Simulation summary

Task: estimate the ωB97M-V//ωB97X-D3(BJ) result for gaseous TeF5 (name: tellurium pentafluoride).
Answer: F 2p component of the MO hosting the attached electron after geometry relaxation of the anion 57 %, Te 5s component of the MO hosting the attached electron after geometry relaxation of the anion 23 %, Te 5p component of the MO hosting the attached electron after geometry relaxation of the anion 17 % and RMS orbital radius of the additional electron in the relaxed negative ion 1.9 Å

Task: estimate the ωB97M-V//ωB97X-D3(BJ) result for gaseous XeF3 (name: xenon trifluoride).
Answer: F 2p component of the MO hosting the attached electron after geometry relaxation of the anion 79 %, Xe 5p component of the MO hosting the attached electron after geometry relaxation of the anion 18 % and RMS orbital radius of the additional electron in the relaxed negative ion 1.6 Å

Task: estimate the ωB97M-V//ωB97X-D3(BJ) result for gaseous BiF4 (name: bismuth tetrafluoride).
Answer: F 2p component of the MO hosting the attached electron after geometry relaxation of the anion 68 %, Bi 6s component of the MO hosting the attached electron after geometry relaxation of the anion 21 %, Bi 6p component of the MO hosting the attached electron after geometry relaxation of the anion 8 % and RMS orbital radius of the additional electron in the relaxed negative ion 2.1 Å

Task: estimate the ωB97M-V//ωB97X-D3(BJ) result for gaseous PdF4 (name: palladium tetrafluoride).
Answer: F 2p component of the MO hosting the attached electron after geometry relaxation of the anion 51 %, Pd 4d component of the MO hosting the attached electron after geometry relaxation of the anion 48 % and RMS orbital radius of the additional electron in the relaxed negative ion 1.6 Å

Task: estimate the ωB97M-V//ωB97X-D3(BJ) result for gaseous SOF3 (name: trifluorooxosulfur).
Answer: F 2p component of the MO hosting the attached electron after geometry relaxation of the anion 47 %, O 2p component of the MO hosting the attached electron after geometry relaxation of the anion 18 %, S 3s component of the MO hosting the attached electron after geometry relaxation of the anion 16 %, S 3p component of the MO hosting the attached electron after geometry relaxation of the anion 15 % and RMS orbital radius of the additional electron in the relaxed negative ion 1.7 Å

Task: estimate the ωB97M-V//ωB97X-D3(BJ) result for gaseous SOF4 (name: thionyl tetrafluoride).
Answer: F 2p component of the MO hosting the attached electron after geometry relaxation of the anion 53 %, S 3s component of the MO hosting the attached electron after geometry relaxation of the anion 22 %, S 3p component of the MO hosting the attached electron after geometry relaxation of the anion 19 % and RMS orbital radius of the additional electron in the relaxed negative ion 1.6 Å